Crystal	Symmetry	Functional	Long-wavelength refractive index	Optical dielectric constant	Optical constant n at 589 nm	Δn (long-wavelength limit)	Birefringence at 589 nm	Direct optical absorption onset E_onset at 1 μm⁻¹ [eV]
monoclinic Cs1 Fe2 I8 K1	#12	r²SCAN+U+rVV10 shifted to the HSE06 gap	2.01	4.03	2.27	0.039	0.073	2.31
trigonal Ca1 Ir1 O6 Rh1	#163	r²SCAN shifted to the HSE06 gap	3.89	15.1	1.62	2.327	0.658	0.88
orthorhombic Ca1 F6 Rb1 Zn1	#74	r²SCAN shifted to the HSE06 gap	1.79	3.21	2.20	0.562	1.089	1.90
rhombohedral Ca2 S6 Sr1 U1	#146	r²SCAN+rVV10 shifted to the HSE06 gap	2.33	5.41	2.54	0.017	0.030	2.58